Simulation summary

formula, case, theory, remark, result
"isolated slab of 7 cation layers cleaved from bulk α-Al2O3 (corundum, R-3c) along the (0001) plane", "indexed on a 4.8 × 4.8 × 13.0 Å cell, 2×2 supercell, clean, 1 Sc substituting for Al per 78 Å² cell in the second cation layer", one-shot HSE06 on r2SCAN+rVV10 orbitals and geometries, not checked against measurements, solution energy (taking up bixbyite Sc2O3 and giving off corundum) 0.953 eV per Sc
"(10-10)-cut slab of B4 (wurtzite, P63mc) AlN with 6 cationic layers and vacuum on both sides", dopants in the second cation layer: 1 Sc for Al in a bare 3×2 cell of 92 Å², r2SCAN+rVV10, not checked against measurements, solution energy (taking up rock-salt ScN and giving off wurtzite AlN) 1.145 eV per Sc; change on doping in the vacuum-level step (face near the dopants minus far face) -0.11 eV
a free-standing (10-10) film of 6 cation layers cut from wurtzite (P63mc) GaN, "2×1 cell, bare, doped with 1 Sc for Ga per 33 Å² cell, dopants in the middle layers", one-shot HSE06 on r2SCAN+rVV10 orbitals and geometries, not checked against measurements, solution energy (taking up rock-salt ScN and giving off wurtzite GaN) 1.005 eV per Sc
C2/m β-Ga2O3 as a free-standing (100) film of 6 cation layers, "indexed on a 12.2 × 3.0 × 5.8 Å cell, 2×1 supercell, clean, 1 Sc substituting for Ga per 35 Å² cell in the outermost cation layer", LDA on r2SCAN+rVV10 geometries, not checked against measurements, solution energy (taking up bixbyite Sc2O3 and giving off β-Ga2O3) 0.130 eV per Sc; change on doping in the vacuum-level step (face near the dopants minus far face) -0.30 eV
M-phase (P21/c) Hf0.5Zr0.5O2 (-111) film with 6 layers of metal ions and vacuum on both sides, "plane-by-plane Hf–Zr alternation, no passivation, Sc_Hf ×2 and V_O ×1 per 44 Å², dopants in the outermost cation plane", one-shot HSE06 on r2SCAN+rVV10 orbitals and geometries, not checked against measurements, solution energy (taking up bixbyite Sc2O3 and giving off monoclinic HfO2) 0.094 eV per Sc
a free-standing (001) film of 6 cation layers cut from polar orthorhombic (Pca21) ZrO2, "polar axis c, 1×2 cell, with 2 × (OH⁻ added on the positive face and H⁺ added on the negative face), doped with 2 Sc for Zr and 1 O vacancy per 53 Å² cell, dopants in the outermost cation layer at the polarization's negative face", LDA on r2SCAN+rVV10 geometries, not checked against measurements, solution energy (taking up bixbyite Sc2O3 and giving off monoclinic ZrO2) -0.256 eV per Sc
a free-standing (101) film of 6 cation layers cut from anatase (I41/amd) TiO2, "2×1 cell, bare, doped with 2 Sc for Ti and 1 O vacancy per 39 Å² cell, dopants in the second cation layer", LDA on r2SCAN+rVV10 geometries, not checked against measurements, solution energy (taking up bixbyite Sc2O3 and giving off rutile TiO2) 1.016 eV per Sc; change on doping in the vacuum-level step (face near the dopants minus far face) -0.46 eV
"free-standing GeO2(110) thin film (rutile, P42/mnm, 6 cation layers)", dopants in the second cation layer: 2 Sc for Ge and 1 O vacancy in a bare 2×1 cell of 36 Å², r2SCAN+rVV10, not checked against measurements, solution energy (taking up bixbyite Sc2O3 and giving off rutile GeO2) 1.347 eV per Sc; change on doping in the vacuum-level step (face near the dopants minus far face) -2.15 eV